compound	theory	remark	segregation energy from its most stable site in bulk Ta (negative if bound) [eV]
N diffusion along the bcc Ta Σ5[001](310) STGB	RPBE	the same calculation in r2SCAN missed its lab check	-0.51